Within r2SCAN, CoWTi2 [Cmmm, no. 65] is found to have a total magnetic moment per atom of 0.1 μB/atom.
Within HSE06, the (010) surface of Al3NiCoIr [Amm2, no. 38] (8.2 Å slab) is found to have a total magnetic moment per atom of 0.3 μB/atom.
Within PBEsol, ThCr2Si2-type Ir2TbSi2 is found to have a total magnetic moment per atom of 1.2 μB/atom.
Al5Co [P-3m1, no. 164] was studied in LDA+SOC, where its total magnetic moment per atom equals 0.1 μB/atom.
Within r2SCAN, the (11-20) surface of MnFe3Ni [R3m] (4.8 Å film) is found to have a total magnetic moment per atom of 2.6 μB/atom.
The (100) surface of PtCoSr2O6 [I4/m, no. 87] (5.2 Å slab) was studied in PBEsol, where its total magnetic moment per atom equals 0.3 μB/atom.
Within r2SCAN, the (100) surface of AlZnFe2 [I-4m2, no. 119] (7.2 Å slab) is found to have a total magnetic moment per atom of 1.3 μB/atom.
Within MVS, AmCl3 [P63/m, no. 176] is found to have a total magnetic moment per atom of 1.5 μB/atom.